{"compound": "free-standing (011) slab of polar orthorhombic (Pca21) ZrO2 with 8 cation layers", "system": "polarization along c, 1 OH⁻ adsorbed on the positive surface and 1 H⁺ on the negative surface per 38 Å² cell", "method": "HSE06 on r2SCAN+rVV10 geometries", "remark": "not checked against measurements; the bare film is only metastable; sensitive to the arrangement of H", "Δ(E_vac − E_VBM) relative to the bare film (bulk VBM, mean of the two faces) [eV]": 0.54}
{"compound": "free-standing (101) slab of polar orthorhombic (Pca21) HfO2 with 8 cation layers", "system": "top and bottom surfaces each with 3 adsorbed HF per 36 Å² cell, polar direction c", "method": "one-shot HSE06 on r2SCAN+rVV10 orbitals and geometries", "remark": "not checked against measurements; the bare film is only metastable; it may have no barrier to the lower form; sensitive to the arrangement of H; only metastable", "Δ(E_vac − E_VBM) relative to the bare film (bulk VBM, mean of the two faces) [eV]": 0.35}
{"compound": "free-standing (011) slab of polar orthorhombic (Pca21) Hf0.5Zr0.5O2 with 8 cation layers", "system": "polar axis along c, alternating Hf and Zr planes, 1 OH⁻ adsorbed on the positive surface and 1 H⁺ on the negative surface per 37 Å² cell", "method": "one-shot HSE06 on r2SCAN+rVV10 orbitals and geometries", "remark": "not checked against measurements; the bare film is only metastable; sensitive to the arrangement of H", "Δ(E_vac − E_VBM) relative to the bare film (bulk VBM, mean of the two faces) [eV]": 0.52}